Simulation summary

Calculations on tetragonal AgMgCa4 in P4/mmm with r2SCAN yield an electrical resistivity at 300 K of 13.8 μΩ-cm. With PBEsol, we obtain for tetragonal RhSrGe2Si in I4mm an electrical resistivity at 300 K of 23.0 μΩ-cm. Calculations on CuSbSe in Pmn21 with r2SCAN yield an electrical resistivity at 300 K of 47.5 μΩ-cm. Calculations on Sc4CSe3 in Cmmm with PBEsol yield an electrical resistivity at 300 K of 33.4 μΩ-cm. With r2SCAN, we obtain for trigonal RhPt2 in P-3m1 an electrical resistivity at 300 K of 11.4 μΩ-cm. With r2SCAN, we obtain for NbIr5Al4 in P4/mmm an electrical resistivity at 300 K of 4.9 μΩ-cm. Calculations on rhombohedral Ga2NiY in R-3m with PBEsol yield an electrical resistivity at 300 K of 23.6 μΩ-cm. When Ag (cubic, Fm-3m) is measured, the resistivity is 1.59 μΩ cm (293 K). With PBEsol, we obtain for rhombohedral elemental silver in R-3m an electrical resistivity at 300 K of 2.0 μΩ-cm. With r2SCAN, we obtain for Ca3Al4Zn2 in P-62m an electrical resistivity at 300 K of 24.4 μΩ-cm. With r2SCAN, we obtain for rhombohedral NiMo3Ta2 in R-3m (with the lattice vectors of Ta2V3Ni) an electrical resistivity at 300 K of 51.2 μΩ-cm. With PBEsol, we obtain for tetragonal In2Ag4La in I4/mmm an electrical resistivity at 300 K of 21.8 μΩ-cm. Calculations on orthorhombic GaZnBa in Imm2 (with the lattice vectors of SrZnGa) with PBEsol yield an electrical resistivity at 300 K of 101.2 μΩ-cm. With PBEsol, we obtain for orthorhombic AgIr2Sc3 in Cmmm an electrical resistivity at 300 K of 11.5 μΩ-cm. Calculations on Nb2TiC3 in Immm with r2SCAN yield an electrical resistivity at 300 K of 20.3 μΩ-cm. With PBEsol, we obtain for rhombohedral LaCaSe2 in R-3m an electrical resistivity at 300 K of 31.4 μΩ-cm. With PBEsol, we obtain for TiMo2Ru in Immm an electrical resistivity at 300 K of 10.3 μΩ-cm. With r2SCAN, we obtain for trigonal Ga2Mo3ZrC2 in P3m1 an electrical resistivity at 300 K of 52.8 μΩ-cm. Calculations on TaMo5 in Cmmm with r2SCAN yield an electrical resistivity at 300 K of 6.2 μΩ-cm. Calculations on orthorhombic CuPdRuNb in Pmmm with r2SCAN yield an electrical resistivity at 300 K of 16.2 μΩ-cm. With PBEsol, we obtain for rhombohedral IrV2C in R3m an electrical resistivity at 300 K of 21.1 μΩ-cm. Calculations on TaW4Mo in P-3m1 with PBEsol yield an electrical resistivity at 300 K of 4.2 μΩ-cm. Calculations on rhombohedral AlZnCuCa in R3m with PBEsol yield an electrical resistivity at 300 K of 12.1 μΩ-cm. With r2SCAN, we obtain for tetragonal Zn2AuRu in P4/mmm an electrical resistivity at 300 K of 6.4 μΩ-cm. Calculations on hexagonal AlRuTi4C2 in P-6m2 with PBEsol yield an electrical resistivity at 300 K of 59.3 μΩ-cm.